Calculated properties

Crystal; Symmetry; System; Functional; Nearest-neighbour Pb–Se distance, charge state 0 [Å]; off-center distance of the Pb dopant, charge state 0 [Å]
MgZnSe2; P-4m2; Pb on Mg's site, an ordered alloy; r2SCAN+rVV10; 2.88; 0.03